DFT results

When a short-circuited Pt(111)/wurtzite AlN(0001)/Pt(111) capacitor (8 cation planes thick, fcc Pt strained to fit the film, single domain, with 1/3 O added for each outermost cation at its top interface, polarized away from the top interface) is calculated with PBEsol on r2SCAN+rVV10 geometries (remark: not checked against measurements; an electrode reconstructed; an interface reacted), the out-of-plane electric field in the film (negative if it opposes the polarization) is 0.8 MV/cm.
We ran r2SCAN on a Zn atom (bonded to 5 O; to 4 O without the defect; 2.58 Å from the defect) at an O vacancy holding two H (charge +2; as one H on metal and a hydroxyl; the missing O was bonded to 3 Ga; nearest metals Ga at 1.8 Å, Ga at 1.8 Å, Ga at 2.5 Å, Ga at 3.3 Å and Ga at 3.4 Å) in amorphous Ga-Zn mixed oxide with a molar Ga-to-Zn ratio of 5:1 (remark: such values missed their lab check; a learned potential made the glass) and found that its quadrupole coupling C_Q of ⁶⁷Zn is -28.0 MHz and its field-gradient asymmetry η is 0.16.
We ran PBEsol on perovskite SrZrO$_{3}$ with 1 Zr replaced by Sc and 1 O by F in a supercell of 8 formula units (stress-free P1 cell, most stable ordering found, pseudocubic frame with a ≤ b ≤ c) (remark: not checked against measurements; the cell is polar, so this may be a frozen ferroelectric's response; includes local shifts around the defects) and found that its ionic polarization from formal charges is 1.7 μC/cm².
We ran harmonic transition-state theory on rev-vdW-DF2 on the reaction Rh(C2H4)(Cp)* → Rh(C2H4)* + (Cp)* on Rh(211) (remark: this method missed its lab check on barriers; an adsorbate's ring lies on the surface, and has nearly left its metal; no saddle, as the path falls straight to the products) and found that its log10 of the forward rate constant in s⁻¹ (200 °C) is 12.6, its log10 of the forward rate constant in s⁻¹ (300 °C) is 12.7 and its log10 of the forward rate constant in s⁻¹ (400 °C) is 12.7.
When Li dissolved in V$_{2}$N (P-31m, no. 162) (rich limits from the elemental reference phases or the onset of spontaneous vacancy formation, neglecting secondary compound phases) is calculated with RPBE on r2SCAN geometries (remark: not checked against measurements), the equilibrium activation energy of diffusion as an interstitial, from its most stable site (V-rich) is 3.64 eV and the equilibrium activation energy of diffusion as an interstitial, from its most stable site (N-rich) is 4.92 eV.
We ran r2SCAN on HSE06 geometries on B on Si's site next to N on O's site in HfSiO4 (I41/amd) (charge +3, spin 1/2, about C1 symmetry, nucleus: O with 1 N at 1.17 Å and 2 Hf at 2.43 to 2.59 Å, 1.17 Å from the atom with the most spin) (remark: in a test radical the isotropic part was over 25% off the all-electron value) and found that its isotropic ¹⁷O hyperfine coupling a is -19.5 MHz and its axial ¹⁷O hyperfine coupling b (A∥ = a + 2b) is -42.9 MHz.
We ran PBEsol on tetragonal (P42/nmc) ZrO$_{2}$:Sc with Sc at a cation-site fraction of 12.5% and compensating V_O at an O-site fraction of 3.12% (lattice-matched to the polar phase's (001) plane under -2% biaxial strain, own minimum-energy orientation, cation disorder from a single Zr$_{28}$Sc$_{4}$O$_{62}$ SQS) (remark: not checked against measurements) and found that its theoretical band gap (counting any defect levels) is 3.87 eV.
When the recoil ejection of GeH from the surface of Ge(100)-(2×1) in the aligned arrangement of OH and H, one of each per dimer, the OH all on the same side of the row (1.28 nm² cell, 0 K, one simulation of a 8.223 eV kick along the outward normal to the whole GeH unit, which is anchored by 3 Ge-Ge bonds and whose Ge sits 2.12 Å below the top atom) is calculated with r2SCAN molecular dynamics, the kinetic energy of the GeH along the normal (at 11.8 fs) is 7.32 eV, the kinetic energy of the GeH along the normal (at 23.8 fs) is 5.49 eV, the kinetic energy of the GeH along the normal (at 38.8 fs) is 3.59 eV, the kinetic energy of the GeH along the normal (at 55.3 fs) is 2.70 eV, the kinetic energy of the GeH along the normal (at 75.67 fs) is 2.11 eV and the kinetic energy of the GeH along the normal (at 98.26 fs) is 1.53 eV.
When a single Cl$_{2}$ molecule on a pristine freestanding hexagonal SiO$_{2}$ bilayer (at the penetration transition state) is calculated with r2SCAN+rVV10, the widening of the opening (mean in-plane move of the nearest O atoms away from the guest) is 0.12 Å and the widening of the opening (mean in-plane move of the nearest Si atoms away from the guest) is 0.05 Å.
We ran HSE06 on r2SCAN geometries on BAs (F-43m) with 6.25% of the B atoms replaced by Zn (2.3×10²¹ cm⁻³) (periodic neutral impurities, r2SCAN lattice of the undoped host, spin-orbit coupling neglected) (remark: not checked against measurements) and found that its number of free holes per dopant is 1 and its theoretical band gap of the undoped host is 1.825 eV.
When the reaction Al(NMe3)* + NMe3(g) → Al(NMe3)2* at a top Al atom (originally bonded to 6 F) on α-AlF$_{3}$(01-12) at the hexacoordinated surface site (simulation cell with a 1.92 nm² cross-section parallel to the surface) is calculated with r2SCAN+rVV10 (remark: not checked against measurements; a state may be metastable), the reaction energy of the ligand's uptake is 0.35 eV.
When one N$_{2}$ molecule on free-standing monolayer 1H-WS$_{2}$ with two S vacancies, one in each face at the closest possible separation is calculated with HSE06-D3(BJ) on r2SCAN+rVV10 geometries (remark: r2SCAN+rVV10 missed its lab check on the few such cases measured; one such state, which may not be the lowest), the energy relative to the free gas (dissociated and chemisorbed) is -2.69 eV.